Simulation summary

We ran r²SCAN+rVV10 on a Br atom (in AlBr; bonded to Al) of the adsorbed product of the step O-H* + O-AlBr2* → (O)2AlBr* + HBr (earlier: AlBr3 monomer binds at O-H and loses Br as HBr) on amorphous SiO2 with 4.1 OH groups/nm² (adsorbate coverage of 0.69 per nm²) (remark: one small patch, and a learned potential made the glass; the surface is metastable, as it has a lower form; the product may have lower forms) and found that its bond length Br-Al is 2.27 Å and its height above the adsorbate-free surface's top heavy atom is 1.9 Å.